First-principles data

Task: estimate the DFT (r2SCAN) result for cubic SrTiO3 (Pm-3m) doped with Ge on 12.5% of the Ti sites (2.1×10²¹ cm⁻³) (periodic array of neutral dopants, at the undoped r2SCAN lattice, no spin-orbit coupling) (remark: not checked against measurements).
Answer: band velocity relative to the undoped band's (corrected for the array's band folding, conduction band, at the level that one electron per dopant would reach) 0.96, spectral weight kept by the unfolded band (conduction band, at the level that one electron per dopant would reach) 87 %, share of the band on Ge (conduction band, at the level that one electron per dopant would reach) 0.2 % and share of the band on the replaced atom before doping (conduction band, at the level that one electron per dopant would reach) 12 %

Task: estimate the HSE06 on r2SCAN+rVV10 geometries result for 2H-MoS2 (P63/mmc) with P on 1.56% of the S sites (5.8×10²⁰ cm⁻³) (bulk layered crystal, periodic array of neutral dopants, at the undoped r2SCAN+rVV10 lattice, no spin-orbit coupling) (remark: not checked against measurements).
Answer: band velocity relative to the undoped band's (corrected for the array's band folding, at the Fermi surface) 0.98, spectral weight kept by the unfolded band (at the Fermi surface) 78 %, share of the band on P (at the Fermi surface) 5.9 % and share of the band on the replaced atom before doping (at the Fermi surface) 0.5 %

Task: estimate the DFT (r2SCAN) result for InAs (space group F-43m) doped with 5.6×10²⁰ cm⁻³ Ca occupying 3.12% of the In sublattice (periodic array of neutral dopants, at the undoped r2SCAN+rVV10 lattice, no spin-orbit coupling) (remark: not checked against measurements).
Answer: band velocity relative to the undoped band's (corrected for the array's band folding, at the Fermi surface) 0.86, spectral weight kept by the unfolded band (at the Fermi surface) 90 %, share of the band on Ca (at the Fermi surface) 2.2 % and share of the band on the replaced atom before doping (at the Fermi surface) 0.8 %

Task: estimate the DFT (r2SCAN) result for wz-CdS (P6_3mc) with 2.78% I substitution on the S sublattice, 5.5×10²⁰ cm⁻³ (periodic array of neutral dopants, at the undoped r2SCAN+rVV10 lattice, no spin-orbit coupling) (remark: not checked against measurements).
Answer: band velocity relative to the undoped band's (corrected for the array's band folding, at the Fermi surface) 1, spectral weight kept by the unfolded band (at the Fermi surface) 98 %, share of the band on I (at the Fermi surface) 1.1 % and share of the band on the replaced atom before doping (at the Fermi surface) 1.5 %

Q: What does LAK on r2SCAN geometries give for InGaZnO4 (R3m) with Br on 6.25% of the O sites (3.1×10²¹ cm⁻³) (crystal with Ga and Zn in separate layers, periodic array of neutral dopants, site beside 1 Ga and 3 Zn, at the undoped r2SCAN lattice, site symmetry 3m, no spin-orbit coupling) (remark: not checked against measurements; the structure may be peculiar to so small a cell; the mass is rough, as the band is strongly mixed)?
A: The band velocity relative to the undoped band's (corrected for the array's band folding, at the Fermi surface) is 0.93.

Q: What does HSE06 on r2SCAN geometries give for GaAlAs2 (P-4m2) with C on 3.12% of the As sites (6.8×10²⁰ cm⁻³) (ordered alloy, periodic array of neutral dopants, at the undoped r2SCAN lattice, no spin-orbit coupling) (remark: not checked against measurements)?
A: The band velocity relative to the undoped band's (corrected for the array's band folding, at the Fermi surface) is 0.98, the spectral weight kept by the unfolded band (at the Fermi surface) is 96 %, the share of the band on C (at the Fermi surface) is 1.5 % and the share of the band on the replaced atom before doping (at the Fermi surface) is 2.4 %.

Task: estimate the TASK on r2SCAN+rVV10 geometries result for MoS2 (2H polytype, P63/mmc) containing 7.7×10²⁰ Sb atoms per cm³ on 2.08% of its S lattice sites (bulk layered crystal, periodic array of neutral dopants, at the undoped r2SCAN+rVV10 lattice, no spin-orbit coupling) (remark: not checked against measurements).
Answer: band velocity relative to the undoped band's (corrected for the array's band folding, at the Fermi surface) 0.85, spectral weight kept by the unfolded band (at the Fermi surface) 77 %, share of the band on Sb (at the Fermi surface) 6.4 % and share of the band on the replaced atom before doping (at the Fermi surface) 0.7 %

Task: estimate the HSE06 on r2SCAN geometries result for BAs (space group F-43m) doped with C to 1.1×10²¹ cm⁻³ (3.12% substitution of As) (periodic array of neutral dopants, at the undoped r2SCAN lattice, no spin-orbit coupling) (remark: not checked against measurements).
Answer: band velocity relative to the undoped band's (corrected for the array's band folding, at the Fermi surface) 0.99, spectral weight kept by the unfolded band (at the Fermi surface) 97 %, share of the band on C (at the Fermi surface) 1.6 % and share of the band on the replaced atom before doping (at the Fermi surface) 1.7 %

Task: estimate the LAK on r2SCAN geometries result for I-doped cubic ZnS (F-43m) with 3.12% of the S sites substituted (8.0×10²⁰ cm⁻³) (periodic array of neutral dopants, at the undoped r2SCAN lattice, no spin-orbit coupling) (remark: not checked against measurements).
Answer: band velocity relative to the undoped band's (corrected for the array's band folding, at the Fermi surface) 1, spectral weight kept by the unfolded band (at the Fermi surface) 80 %, share of the band on I (at the Fermi surface) 0.4 % and share of the band on the replaced atom before doping (at the Fermi surface) 1.7 %

Q: What does HSE06 on r2SCAN+rVV10 geometries give for 2H-WSe2 (P63/mmc) with Ru on 4.17% of the W sites (6.7×10²⁰ cm⁻³) (bulk layered crystal, periodic array of neutral dopants, at the undoped r2SCAN+rVV10 lattice, site symmetry mm2, no spin-orbit coupling) (remark: not checked against measurements; another form is close in energy, and other methods may prefer it)?
A: The band velocity relative to the undoped band's (corrected for the array's band folding, conduction band, at the level that one electron per dopant would reach) is 1.02, the spectral weight kept by the unfolded band (conduction band, at the level that one electron per dopant would reach) is 60 %, the share of the band on Ru (conduction band, at the level that one electron per dopant would reach) is 3.1 % and the share of the band on the replaced atom before doping (conduction band, at the level that one electron per dopant would reach) is 3.2 %.